Calculated properties

| crystal | symmetry | method | result |
|---|---|---|---|
| Ir2NbAlCa | I-4m2 | DFT (PBEsol) | resistivity times mean free path, ρλ (in the basal plane) 15.72 10⁻¹⁶ Ω m²; resistivity times mean free path, ρλ (along c) 12.92 10⁻¹⁶ Ω m²; Poisson's ratio (Hill average) 0.386; longitudinal speed of sound in a polycrystal 4.508 km/s; transverse speed of sound in a polycrystal 1.940 km/s; elastic Debye temperature 244.8 K |
| TiAgZnGa | P4mm | r2SCAN meta-GGA | resistivity times mean free path, ρλ (in the basal plane) 13.99 10⁻¹⁶ Ω m²; resistivity times mean free path, ρλ (along c) 15.04 10⁻¹⁶ Ω m² |
| Co2BaGeP | I4mm | DFT (PBEsol) | resistivity times mean free path, ρλ (in the basal plane) 14.99 10⁻¹⁶ Ω m²; resistivity times mean free path, ρλ (along c) 25.05 10⁻¹⁶ Ω m²; Poisson's ratio (Hill average) 0.246; longitudinal speed of sound in a polycrystal 4.878 km/s; transverse speed of sound in a polycrystal 2.833 km/s; elastic Debye temperature 357.1 K |
| TiNbMoZn | P4mm | r2SCAN meta-GGA | resistivity times mean free path, ρλ (in the basal plane) 10.71 10⁻¹⁶ Ω m²; resistivity times mean free path, ρλ (along c) 12.50 10⁻¹⁶ Ω m² |
| RuGa2 | P4/mmm | r2SCAN meta-GGA | resistivity times mean free path, ρλ (in the basal plane) 9.706 10⁻¹⁶ Ω m²; resistivity times mean free path, ρλ (along c) 11.45 10⁻¹⁶ Ω m² |
| AlGaNi2 | P4/mmm | DFT (PBEsol) | resistivity times mean free path, ρλ (in the basal plane) 7.118 10⁻¹⁶ Ω m²; resistivity times mean free path, ρλ (along c) 7.589 10⁻¹⁶ Ω m²; energy relative to the Fm-3m structure 0.42 meV/atom |
| Al3Ni2Nb | P4/mmm | DFT (PBEsol) | resistivity times mean free path, ρλ (in the basal plane) 12.17 10⁻¹⁶ Ω m²; resistivity times mean free path, ρλ (along c) 12.03 10⁻¹⁶ Ω m²; Poisson's ratio (Hill average) 0.283; longitudinal speed of sound in a polycrystal 6.767 km/s; transverse speed of sound in a polycrystal 3.724 km/s; elastic Debye temperature 522.4 K |
| Zn2NiRh | P4/mmm | r2SCAN meta-GGA | resistivity times mean free path, ρλ (in the basal plane) 12.46 10⁻¹⁶ Ω m²; resistivity times mean free path, ρλ (along c) 14.50 10⁻¹⁶ Ω m² |